formula; space group; system; method; result
MnAu2; I4/mmm; (001) surface, 12.9 Å film; DFT (PBE); electron work function 4.79 eV
CaF2-type cobalt disilicide; -; neutral silicon antisite on the cobalt site (SiCo), 24-atom simulation cell, Si-rich chemical potentials; PET-MAD-S 1.6 (machine-learned potential); E_f 1.38 eV